{"formula": "zinc-blende GaAs", "sg": "F4̄3m", "case": "H–N complex (Hᵢ–N_As), charge 0, spin 1/2, about C3v symmetry, nucleus: As with 4 Ga at 2.45 to 2.46 Å, 10.3 Å from the atom with the most spin, mean of 3 alike", "xc": "DD-PBE0 on HSE06 geometries", "remark": "the isotropic part lacks core polarization", "A_iso(⁷⁵As) [MHz]": 9.32, "axial hyperfine interaction parameter b for ⁷⁵As (where A∥ = a + 2b) [MHz]": 0.31}